First-principles data

diffusion of the pair of substitutional P and a vacancy on Al sites along the Σ5 (310)[001] symmetric tilt grain boundary in θ-CuAl2 by RPBE (remark: not checked against measurements) -> ΔE$_{seg}$ (reference: same defect in bulk CuAl$_2$, negative = segregation favored) -1.26 eV